Simulation summary

BeAl2SiN4 [Pmn21] by r2SCAN => modulus of rigidity 149 GPa, Young's modulus (Y) 364 GPa
YCoGe [P4/nmm] by r2SCAN => modulus of rigidity 56 GPa, Young's modulus (Y) 140 GPa
triclinic V5Pa3ThSi3O28 [P1] by r2SCAN => modulus of rigidity 25 GPa, Young's modulus (Y) 68 GPa
cubic Cu3Mn [Pm-3m] by r2SCAN => modulus of rigidity 53 GPa, Young's modulus (Y) 142 GPa
rhombohedral Os2Ru6ThLa3 [R-3m] by r2SCAN => modulus of rigidity 30 GPa, Young's modulus (Y) 85 GPa
orthorhombic Nb2TiSi6 [C222] by r2SCAN => modulus of rigidity 145 GPa, Young's modulus (Y) 340 GPa
rhombohedral Bi2Zr3N2 [R-3m] by r2SCAN => modulus of rigidity 23 GPa, Young's modulus (Y) 60 GPa
trigonal Zr2PtN2 [P-3m1] by r2SCAN => modulus of rigidity 57 GPa, Young's modulus (Y) 154 GPa
triclinic Ta2YLa2LiO8F4 [P-1] by r2SCAN => modulus of rigidity 50 GPa, Young's modulus (Y) 132 GPa
triclinic W12BeY11O48 [P1] by r²SCAN+U => modulus of rigidity 62 GPa, Young's modulus (Y) 159 GPa
tetragonal VTi2CrN4 [I-4m2] by r2SCAN => modulus of rigidity 186 GPa, Young's modulus (Y) 455 GPa
monoclinic BeBa2SiO2N2 [C2/m] by r²SCAN+rVV10 => modulus of rigidity 38 GPa, Young's modulus (Y) 102 GPa
cubic Co2Ca3Ge3O12 [Ia-3d] by r²SCAN+U => modulus of rigidity 67 GPa, Young's modulus (Y) 174 GPa
trigonal Hf2Sb2N [P-3m1] by r2SCAN => modulus of rigidity 25 GPa, Young's modulus (Y) 63 GPa
rhombohedral Al4Pd3Ge [R3m] by r2SCAN => modulus of rigidity 49 GPa, Young's modulus (Y) 131 GPa
rhombohedral Zr2Hf5CsN8 [R-3m] by r2SCAN => modulus of rigidity 109 GPa, Young's modulus (Y) 276 GPa
tetragonal Zn2PtNi5 [P-4m2] by r2SCAN => modulus of rigidity 78 GPa, Young's modulus (Y) 206 GPa
triclinic MnAs4O7 [P1] by r²SCAN+U => modulus of rigidity 8 GPa, Young's modulus (Y) 20 GPa
Ba3O2(O2) [P63/mmc] by r2SCAN => modulus of rigidity 15 GPa, Young's modulus (Y) 42 GPa
tetragonal Al2Be3ZnAg2Te8 [P-4] by r²SCAN+rVV10 => modulus of rigidity 26 GPa, Young's modulus (Y) 67 GPa
orthorhombic SiS2 [Ibam] by r²SCAN+rVV10 => modulus of rigidity 8 GPa, Young's modulus (Y) 21 GPa
tetragonal Bi2O2SeCl [P4/nmm] by r²SCAN+rVV10 => modulus of rigidity 26 GPa, Young's modulus (Y) 69 GPa
BeIn2S4 [Pc] by r²SCAN+rVV10 => modulus of rigidity 24 GPa, Young's modulus (Y) 61 GPa
trigonal Bi4NaS7 [P-3m1] by r²SCAN+rVV10 => modulus of rigidity 16 GPa, Young's modulus (Y) 43 GPa
trigonal Nb9PdS16 [P-3m1] by r2SCAN => modulus of rigidity 50 GPa, Young's modulus (Y) 125 GPa
K2CdGeSe4 [I-42m] by r²SCAN+rVV10 => modulus of rigidity 15 GPa, Young's modulus (Y) 39 GPa
YMnZr5Mo11O48 [Cm] by r²SCAN+rVV10 => modulus of rigidity 18 GPa, Young's modulus (Y) 45 GPa
monoclinic InPb2Te2Br [P21/m] by r²SCAN+rVV10 => modulus of rigidity 10 GPa, Young's modulus (Y) 25 GPa
orthorhombic ordered CdTe0.75Se0.25 [Pmm2] by r²SCAN+rVV10 => modulus of rigidity 14 GPa, Young's modulus (Y) 37 GPa
CaWO4 [Pbcn] by r2SCAN => modulus of rigidity 37 GPa, Young's modulus (Y) 99 GPa [lab value: CaWO4 (I41/a): Young's modulus 96 GPa; CaWO4 (tetragonal, I41/a): shear modulus 37.41 GPa (293 K, Hill average of measured adiabatic single-crystal elastic constants)]
triclinic Ni7Na4O16 [P-1] by PBEsol => modulus of rigidity 39 GPa, Young's modulus (Y) 100 GPa
triclinic NbHf6GdO16 [P1] by r2SCAN => modulus of rigidity 84 GPa, Young's modulus (Y) 214 GPa